Formula & Symmetry & Case & Functional & Remark & Result \\
\hline
Mn_Ru at the Σ7 (321)[$\bar{1}$11] STGB in CsCl-type RuAl & - & 1.0 solute atoms per nm² & DFT-r2SCAN & not checked against measurements & energy of segregation from the same kind of site in bulk RuAl to the most stable site (negative if bound) -0.17 eV \\
bare Al(111) surface & - & ordered monolayer of the phosphonic acid C18H39O3P (R-PO(OH)2 → RPO3H* + ½ H2, R = octadecyl), 4.15 molecules per nm², 2 per cell & r2SCAN+rVV10 on rev-vdW-DF2 geometries & this kind of calculation missed its lab check; such changes were mostly too negative; a thicker slab binds a little more weakly & work function shift relative to the uncoated surface -1.85 eV \\
reaction Mo(EtCp)* → Mo* + (EtCp)* on Mo(110) & - & - & harmonic transition-state theory on r2SCAN+rVV10//rev-vdW-DF2 & the same calculation in rev-vdW-DF2 missed its lab check on barriers; an adsorbate's ring lies on the surface, and has nearly left its metal & log10 of the rate constant of the forward reaction in s⁻¹ at 200 °C 9.1; log10 of the rate constant of the forward reaction in s⁻¹ at 300 °C 9.8; log10 of the rate constant of the forward reaction in s⁻¹ at 400 °C 10.3 \\
product adduct of W(OH)F$_{5}$ and SiF(OSiH$_{3}$)$_{3}$ resulting from the gas-phase reaction between WF$_{6}$ and Si(OH)(OSiH$_{3}$)$_{3}$ & - & singlet; second reactant: a molecular model of a lone silanol; surface modeled: silica & PBE0-D3(BJ)//ωB97X-D3(BJ) & not checked against measurements & ΔH(298 K) relative to separated reactants -69.3 kJ mol⁻¹ \\
single H atom inserted into amorphous Ta$_{4}$N & - & in one cell, at the most stable site, with nearby atoms Ta 1.96, Ta 2.00, Ta 2.05, Ta 2.06 Å away & DFT-r2SCAN & a learned potential made the glass & partial charge on hydrogen from Bader analysis -0.65 e; H partial volume (approx.) 1.7 Å3; maximum host-atom displacement d$_{max}$ (found for tantalum) 0.07 angstrom \\
sphalerite zinc telluride & - & point defect Mn$_\text{i}$ & r2SCAN+rVV10 & a lower state may be missing & unpaired electron count at charge +2 5; m$_{loc}$(Mn), q = +2, PAW-sphere projection 4.35 Bohr magnetons \\
HfO2 on Si(001) & - & Si atom (bonded to 1 O at 1.67 Å and 2 Si at 2.38 Å; 2.1 Å from the defect's centre; 1.9 Å into the Si from the interface) at a Si vacancy (charge 0; 0.4 Å into the Si from the interface) in a stack & HSE06 ΔSCF & atoms' shifts narrowly missed their lab check; one small model of the interface; the frozen core made Si's shifts 12% too large in test molecules & change in the same atom's Si 2p binding energy on introducing the defect 1.27 eV \\
InGaZnO4 & P2/m & W on In's site next to a vacancy of Ga, Ga and Zn ordered in rows, charge -1, spin 1/2, on the In site with 6 O at a mean 2.19 Å, about C1 symmetry, nucleus: In with 6 O at 2.12 to 2.26 Å, 3.34 Å from the atom with the most spin & r2SCAN on HSE06 geometries & sensitive to the k-mesh & C$_{Q}$(¹¹⁵In) 205 MHz; integrated spin magnetization in the atom's Voronoi volume 0.016 electrons \\